Computed values

AlB2-type LuB2 [P6/mmm], (11-20) surface, 6.4 Å film by r²SCAN -> work function φ 3.58 eV
rock-salt InN [Fm-3m], neutral In vacancy, 32-atom cell by GGA-PBE -> mean radial shift ⟨Δr⟩ of the defect's first neighbours (negative if inward) 0.164 Å, largest atomic shift in the host crystal 0.164 Å
magnesium oxide [F-43m] by GGA-PBE (remark: doubtful) -> unit-cell edge length a 4.612 Å
lanthanum niobate [I4_1/a], (001) facet, slab thickness = 11.7 Å by GGA-PBE -> ionisation energy 6.91 eV